DFT results

skutterudite Os4LaAs12 by PBEsol, at 300 K with vibrations => mean atomic volume at T = 300 K from the PBEsol functional with lattice vibrations 18.41 Å³ per atom
Ba2PtI2 (R-3m) by r²SCAN+rVV10 => atomic volume 42.0 Å³ per atom
Ag4TlTe3 (P4/mmm) by DFT (PBEsol) => min. optical phonon freq. (Γ point) 30 1/cm, highest Γ-point phonon frequency without LO–TO splitting 143 1/cm, vibrational frequency of thallium moving in phase with its own copies 29 1/cm
Ni3LaNaAs3O (P4/nmm) by r2SCAN meta-GGA => intermediate plasma frequency ωp normalized to the smallest ωp 15.5
MnF4 (manganese tetrafluoride) (Pna21), temperature: 300 by Boltzmann equation in r²SCAN+U (remark: without scattering by spins) => r2SCAN+U direction-averaged lattice thermal conductivity κL at 300 K 0.45 W m-1 K-1, lattice thermal conductivity along the least conductive direction at 300 K (BTE, r2SCAN+U) 0.37 W m-1 K-1
MgLiSb (P63mc) by HSE06 hybrid DFT => enthalpy of formation -0.61 eV atom⁻¹
Bi2Ca2Ba (P-3m1) by r²SCANh => atomic volume 40.8 Å³ per atom
RbBr3 (rubidium tribromide) (R-3m) by r²SCAN with independent particles and HSE06's gap, at long wavelengths => zero-frequency birefringence at the independent-particle level 0.999, index of refraction n(λ → ∞) at the independent-particle level 2.02